Calculated properties

Compound	Space group	Theory	Result
Rb₆O₂Se	P31m, no. 157	r²SCAN+rVV10	root mean square atomic displacement (Rb, ∥ c, 298 K) 0.187 Å; rms vibrational amplitude of rubidium in a direction perpendicular to c at 298 K 0.166 Å; root mean square atomic displacement (O, ∥ c, 298 K) 0.219 Å; rms vibrational amplitude of oxygen in a direction perpendicular to c at 298 K 0.149 Å; root mean square atomic displacement (Se, ∥ c, 298 K) 0.150 Å; rms vibrational amplitude of selenium in a direction perpendicular to c at 298 K 0.160 Å
CaAgSb	Pnma	r²SCAN	root-mean-square displacement of calcium atoms along a at 298 K 0.106 Å; square root of the b-axis mean-square displacement of Ca at 298 K 0.108 Å; root mean square atomic displacement (Ca, ∥ c, 298 K) 0.111 Å; root-mean-square displacement of silver atoms along a at 298 K 0.177 Å; square root of the b-axis mean-square displacement of Ag at 298 K 0.135 Å; root mean square atomic displacement (Ag, ∥ c, 298 K) 0.120 Å
PbMgF₆	R3̄, no. 148	r²SCAN	root mean square atomic displacement (Pb, ∥ c, 298 K) 0.085 Å; rms vibrational amplitude of lead in a direction perpendicular to c at 298 K 0.092 Å; root mean square atomic displacement (Mg, ∥ c, 298 K) 0.092 Å; rms vibrational amplitude of magnesium in a direction perpendicular to c at 298 K 0.099 Å; root mean square atomic displacement (F, ∥ c, 298 K) 0.128 Å; rms vibrational amplitude of fluorine in a direction perpendicular to c at 298 K 0.124 Å
Mg₂FeF₆	P4₂/mnm, no. 136	r²SCAN+U	root mean square atomic displacement (Mg, ∥ c, 298 K) 0.074 Å; rms vibrational amplitude of magnesium in a direction perpendicular to c at 298 K 0.081 Å; root mean square atomic displacement (Fe, ∥ c, 298 K) 0.072 Å; rms vibrational amplitude of iron in a direction perpendicular to c at 298 K 0.081 Å; root mean square atomic displacement (F, ∥ c, 298 K) 0.088 Å; rms vibrational amplitude of fluorine in a direction perpendicular to c at 298 K 0.103 Å
Ca5SnTe6	C2/m	r²SCAN+rVV10	root-mean-square displacement of tellurium atoms along a at 298 K 0.105 Å; square root of the b-axis mean-square displacement of Te at 298 K 0.105 Å; root mean square atomic displacement (Te, ∥ c, 298 K) 0.106 Å
Cs₂VF₆	Cmcm, no. 63	r²SCAN+U	root-mean-square displacement of fluorine atoms along a at 298 K 0.148 Å; square root of the b-axis mean-square displacement of F at 298 K 0.171 Å; root mean square atomic displacement (F, ∥ c, 298 K) 0.175 Å
KZnBe₃F₉	P6̄c2, no. 188	r²SCAN	root mean square atomic displacement (K, ∥ c, 298 K) 0.193 Å; rms vibrational amplitude of potassium in a direction perpendicular to c at 298 K 0.137 Å; root mean square atomic displacement (Zn, ∥ c, 298 K) 0.095 Å; rms vibrational amplitude of zinc in a direction perpendicular to c at 298 K 0.104 Å; root mean square atomic displacement (Be, ∥ c, 298 K) 0.108 Å; rms vibrational amplitude of beryllium in a direction perpendicular to c at 298 K 0.099 Å
CoSiO₃ orthopyroxene	-	r²SCAN+U	root-mean-square displacement of cobalt atoms along a at 298 K 0.072 Å; square root of the b-axis mean-square displacement of Co at 298 K 0.081 Å; root mean square atomic displacement (Co, ∥ c, 298 K) 0.075 Å; root-mean-square displacement of silicon atoms along a at 298 K 0.061 Å; square root of the b-axis mean-square displacement of Si at 298 K 0.062 Å; root mean square atomic displacement (Si, ∥ c, 298 K) 0.068 Å
BaNd₂In₂O₇	P4₂/mnm, no. 136	r²SCAN	root mean square atomic displacement (O, ∥ c, 298 K) 0.095 Å; rms vibrational amplitude of oxygen in a direction perpendicular to c at 298 K 0.092 Å
Y₃InS₆	Pnnm, no. 58	r²SCAN	root-mean-square displacement of sulfur atoms along a at 298 K 0.088 Å; square root of the b-axis mean-square displacement of S at 298 K 0.084 Å; root mean square atomic displacement (S, ∥ c, 298 K) 0.085 Å
Sr₂MnHfSe₅	Cmc2₁, no. 36	r²SCAN+rVV10	root-mean-square displacement of strontium atoms along a at 298 K 0.097 Å; square root of the b-axis mean-square displacement of Sr at 298 K 0.122 Å; root mean square atomic displacement (Sr, ∥ c, 298 K) 0.141 Å; root-mean-square displacement of manganese atoms along a at 298 K 0.119 Å; square root of the b-axis mean-square displacement of Mn at 298 K 0.138 Å; root mean square atomic displacement (Mn, ∥ c, 298 K) 0.120 Å
Sr3Fe2O4Cl2	I4/mmm	r²SCAN+U	root mean square atomic displacement (Cl, ∥ c, 298 K) 0.105 Å; rms vibrational amplitude of chlorine in a direction perpendicular to c at 298 K 0.110 Å